DFT results

compound  system  functional  remark  result
oxygen vacancy defect in an amorphous HfO2 capacitor with top and bottom Ru(0001) electrodes  5.5 Å from the electrode's outer plane at interface 1, in the amorphous HfO2, at a site bonded to 3 Hf, 10.5×10¹³ per cm²  HSE06  one site in one model; the defect moves or rebonds away from this site; includes another atom's leaving its site; includes a wider rearrangement of the stack; a lone defect's would differ; run without spin; not checked against measurements  formation energy at the electrode's Fermi level (against O2 molecules) 3.09 eV; scavenging energy to move this site's O into the electrode (negative if favourable) (between the electrode's inner atoms) 4.16 eV; energy to move this site's O to the nearer interface (negative if favourable) -0.40 eV
interstitial O in a stack of monoclinic ZrO2(010) sandwiched between TiN(001) electrodes  2.1 Å from the electrode's outer plane at interface 2, 9.2×10¹³ per cm²  PBEsol  one site in one model; the defect moves or rebonds away from this site; includes a wider rearrangement of the stack; not checked against measurements  formation energy at the electrode's Fermi level (against O2 molecules) -5.23 eV
La-for-Hf substitution in the W(110)/a-HfO2/W(110) stack (excess O: 6.2 nm⁻²)  2.7 Å from the electrode's outer plane at interface 1, at a site bonded to 7 O, 8.8×10¹³ per cm²  LAK  one site in one model; includes a wider rearrangement of the stack; not checked against measurements  formation energy at the electrode's Fermi level (against double hcp La and hcp Hf) 0.21 eV
a Ti vacancy in a stack of monoclinic HfO2(010) between TiN(001) electrodes with 3.7 more O per nm²  4.2 Å inside the electrode from interface 1, at a site bonded to 6 N, 9.4×10¹³ per cm²  PBEsol  one site in one model; not checked against measurements  formation energy at the electrode's Fermi level (against hcp Ti) 3.57 eV
C substituting for O in a stack of amorphous Ta2O5 sandwiched between TiN(001) electrodes, with 5.2 nm⁻² of excess O  in the electrode's outer plane at interface 1, at a site bonded to 1 Ta + 1 Ti, 8.6×10¹³ per cm²  LAK  one site in one model; the defect moves or rebonds away from this site; includes a wider rearrangement of the stack; not checked against measurements  formation energy at the electrode's Fermi level (against graphite and O2 molecules) 6.00 eV
Al on Zr's site in a stack of orthorhombic Hf0.5Zr0.5O2 between W(001) electrodes with 6.0 more O per nm²  8.1 Å from the electrode's outer plane at interface 1, in the orthorhombic Hf0.5Zr0.5O2, at a site bonded to 7 O, 7.5×10¹³ per cm²  LAK  one site in one model; not checked against measurements  formation energy at the electrode's Fermi level (against fcc Al and hcp Zr) 2.11 eV
oxygen vacancy defect in an amorphous Al2O3 capacitor with top and bottom Ru(0001) electrodes  7.5 Å from the electrode's outer plane at interface 2, in the amorphous Al2O3, at a site bonded to 3 Al, 10.5×10¹³ per cm²  r²SCAN  one site in one model; includes a wider rearrangement of the stack; not checked against measurements  formation energy at the electrode's Fermi level (against O2 molecules) 4.40 eV; scavenging energy to move this site's O into the electrode (negative if favourable) (between the electrode's inner atoms) 5.34 eV; energy to move this site's O to the nearer interface (negative if favourable) 1.25 eV
N substituting for O in a stack of amorphous SiO2 sandwiched between Mo(110) electrodes, with 1.8 nm⁻² of excess O  1.5 Å from the electrode's outer plane at interface 1, at a site bonded to 2 Mo + 1 Si, 8.9×10¹³ per cm²  r²SCAN  one site in one model; includes a wider rearrangement of the stack; not checked against measurements  formation energy at the electrode's Fermi level (against N2 molecules and O2 molecules) 1.93 eV
H on O's site in a stack of monoclinic HfO2(010) between Mo(110) electrodes  1.8 Å from the electrode's outer plane at interface 1, at a site bonded to 2 Hf + 2 Mo, 9.4×10¹³ per cm²  PBEsol  one site in one model; the defect moves or rebonds away from this site; not checked against measurements  formation energy at the electrode's Fermi level (against H2 molecules and O2 molecules) 3.76 eV
oxygen vacancy defect in an amorphous HfO2 capacitor with top and bottom Pt(111) electrodes  3.5 Å from the electrode's outer plane at interface 1, in the amorphous HfO2, at a site bonded to 3 Hf, 9.9×10¹³ per cm²  HSE06  one site in one model; includes another atom's leaving its site; run without spin; not checked against measurements  formation energy at the electrode's Fermi level (against O2 molecules) 1.35 eV; scavenging energy to move this site's O into the electrode (negative if favourable) (between the electrode's inner atoms) 2.30 eV
interstitial O in a TaC(001)/m-HfO2(001)/TaC(001) stack  7.9 Å from the electrode's outer plane at interface 1, in the monoclinic HfO2, 7.5×10¹³ per cm²  LAK  one site in one model; the defect moves or rebonds away from this site; includes a wider rearrangement of the stack; a lone defect's would differ; only one void was searched; not checked against measurements  formation energy at the electrode's Fermi level (against O2 molecules) -4.82 eV
F substituting for O in a stack of amorphous SiO2 sandwiched between Ru(0001) electrodes, with 1.1 nm⁻² of excess O  10.4 Å from the electrode's outer plane at interface 1, in the amorphous SiO2, at a site bonded to 2 Si, 10.5×10¹³ per cm²  LAK  one site in one model; the defect moves or rebonds away from this site; a lone defect's would differ; not checked against measurements  formation energy at the electrode's Fermi level (against F2 molecules and O2 molecules) 2.09 eV